Compound & Space group & measured & Functional & Result \\
\hline
Li$_2$PtS$_2$ & Immm & - & r2SCAN+rVV10 & mass density 5.04 g cm⁻³; decomposition energy (negative if stable) 137 meV atom⁻¹; crystal binding energy relative to isolated atoms 4.08 eV per atom \\
Mo$_{2}$ScLuC$_{4}$ & P$\bar{3}$m1, trigonal & - & r2SCAN & mass density 8.31 g cm⁻³; decomposition energy (negative if stable) 41 meV atom⁻¹; crystal binding energy relative to isolated atoms 6.65 eV per atom; D(E$_F$) 0.58 per eV per atom \\
TiZn$_2$In & P4/mmm & - & r2SCAN & mass density 7.39 g cm⁻³; decomposition energy (negative if stable) -2 meV atom⁻¹; crystal binding energy relative to isolated atoms 2.73 eV per atom; D(E$_F$) 0.42 per eV per atom \\
ZrTc$_4$Ge$_3$ & Im$\bar{3}$m & - & r2SCAN & mass density 9.87 g cm⁻³; decomposition energy (negative if stable) 202 meV atom⁻¹; crystal binding energy relative to isolated atoms 5.48 eV per atom; D(E$_F$) 0.73 per eV per atom \\
NaAlSn$_5$ & P1 & - & r2SCAN+rVV10 & mass density 4.84 g cm⁻³; decomposition energy (negative if stable) 18 meV atom⁻¹; crystal binding energy relative to isolated atoms 3.24 eV per atom \\
pyrite-type CdS$_2$ & - & - & r2SCAN & mass density 4.59 g cm⁻³; decomposition energy (negative if stable) 51 meV atom⁻¹; crystal binding energy relative to isolated atoms 2.82 eV per atom \\
DyHg$_2$ & P6/mmm & - & r2SCAN & mass density 13.23 g cm⁻³; decomposition energy (negative if stable) 13 meV atom⁻¹; D(E$_F$) 0.51 per eV per atom \\
TiCl2 & P63/mmc & TiCl2 (P-3m1): density 3.13 g/cm³ (298 K) & optB86b-vdW & mass density 3.46 g cm⁻³; decomposition energy (negative if stable) -51 meV atom⁻¹ \\
Si$_8$BC$_8$P & P3m1 & - & r2SCAN+rVV10 & mass density 3.19 g cm⁻³; decomposition energy (negative if stable) 35 meV atom⁻¹; crystal binding energy relative to isolated atoms 6.42 eV per atom; D(E$_F$) 0.01 per eV per atom \\
Nb$_2$SiTe$_4$ & P$\bar{1}$ & - & r2SCAN+rVV10 & mass density 6.65 g cm⁻³; decomposition energy (negative if stable) -29 meV atom⁻¹; crystal binding energy relative to isolated atoms 4.62 eV per atom \\
Sc$_4$N$_3$ & I4/mmm & - & r2SCAN & mass density 4.01 g cm⁻³; crystal binding energy relative to isolated atoms 6.19 eV per atom; D(E$_F$) 0.333 per eV per atom \\
Sb$_2$TeS$_2$ & Pnma & - & r2SCAN+D4 & mass density 5.19 g cm⁻³ \\